{"compound": "HfZrO4", "space_group": "Pc", "system": "La on Zr's site next to Y on Zr's site, an ordered alloy", "method": "HSE06", "remark": "the host may rearrange around La_Zr–Y_Zr(+2); the host may rearrange around La_Zr(+2); the host may rearrange around Y_Zr(+1)", "E_bind (positive means attraction) for Fermi level at the host's own trapped hole's level [eV]": 0.73}
{"compound": "hafnon (hafnium silicate)", "system": "vacancy on the Hf sublattice neighboring antisite Si on the Hf sublattice", "method": "HSE06", "remark": "Si_Hf–v_Hf(-4) may not be converged; v_Hf(-4) may not be converged", "E_bind (positive means attraction) for Fermi energy at mid-gap [eV]": 3.28, "E_bind (positive means attraction) for Fermi energy at the conduction band edge [eV]": -0.61}